Simulation summary

When Ag2GeSn in P4/mmm is calculated with MACE-MPA-0 (machine-learned potential), the formation energy per atom is 0.13 eV per atom.
When triclinic In2Al3GaP6 in P1 is calculated with PBEsol, the formation energy per atom is -0.42 eV per atom.
When rhombohedral ordered Ba0.5Sr0.5I0.5Cl1.5 in R3m is calculated with PET-OMat-S (machine-learned potential), the formation energy per atom is -2.49 eV per atom.
We ran r2SCAN on monoclinic In2HfBr2I4 in C2/m and found that its formation energy per atom is -1.12 eV per atom.
When Cu2PSe4 in I-42m is calculated with r2SCAN+rVV10+SOC, the formation energy per atom is -0.17 eV per atom.
We ran PET-OMat-S+D3(BJ) (machine-learned potential) on tetragonal Li2MgGeS4 in I-4 and found that its formation energy per atom is -1.15 eV per atom.
When GaAl2P2As in P3m1 is calculated with rSCAN (remark: doubtful: it includes the strain energy of another functional's geometry), the formation energy per atom is -0.64 eV per atom.
When Hf3NbN4 in P-6m2 is calculated with r2SCAN+SOC, the formation energy per atom is -1.69 eV per atom.
We ran optB88-vdW on orthorhombic Rh5Ge3 in Cmmm (remark: doubtful: it includes the strain energy of another functional's geometry) and found that its formation energy per atom is -0.28 eV per atom.
When hexagonal CaPdAs in P-6m2 is calculated with PBEsol+SOC (remark: doubtful: it includes the strain energy of another functional's geometry), the formation energy per atom is -0.96 eV per atom.
When MnTe2 (Pa-3) is measured, the formation enthalpy is -125.6 kJ/mol. When MnTe2 in P63/mmc is calculated with r2SCAN+rVV10 (remark: not the ground state), the formation energy per atom is -0.33 eV per atom.
When cubic Ba2ZnSeO6 in Fm-3m is calculated with r2SCAN, the formation energy per atom is -1.93 eV per atom.